With r²SCAN+rVV10, we obtain for a single Mo adatom at an Ti-substituted close-packed step of Mo(110), with every second edge atom replaced by Ti (remark: this method missed its lab check on barriers; the adatom is metastable, as it's lower once it enters or rearranges the surface; the program warned about an electronic state; the slab's magnetism may be an artefact; the added element's arrangement is assumed) a migration barrier on the upper terrace, by hopping of 0.708 eV, an activation energy for hopping down over the step edge, starting at the upper edge of 2.276 eV, a saddle-point energy for hopping down the step relative to the terrace-diffusion saddle point of 1.815 eV, a descent saddle-point energy for the exchange mechanism, relative to the upper-edge adsorption site of 0.710 eV and a step-edge (Ehrlich–Schwoebel) barrier for interlayer exchange, descent saddle minus terrace saddle of 0.249 eV.

With r²SCAN+rVV10, we obtain for a single Rh adatom at an A step (with a square microfacet), with Al in every second site of its edge, of Rh(111) (remark: this method missed its lab check on barriers; the slab's magnetism may be an artefact; the added element's arrangement is assumed) a migration barrier on the upper terrace, by hopping of 0.138 eV, a hop barrier for an adatom attached at the step's foot, moving along the step of 0.804 eV, an activation energy for hopping down over the step edge, starting at the upper edge of 0.803 eV, a saddle-point energy for hopping down the step relative to the terrace-diffusion saddle point of 0.426 eV, a descent saddle-point energy for the exchange mechanism, relative to the upper-edge adsorption site of 0.242 eV and a step-edge (Ehrlich–Schwoebel) barrier for interlayer exchange, descent saddle minus terrace saddle of -0.136 eV.